DFT results

compound & method & minimum optical phonon frequency ω$_{min}$ at the Γ point (imaginary modes negative) [cm-1] \\
\hline
rutile tin dioxide & SevenNet-l3i5 (machine-learned potential) & 112.1 \\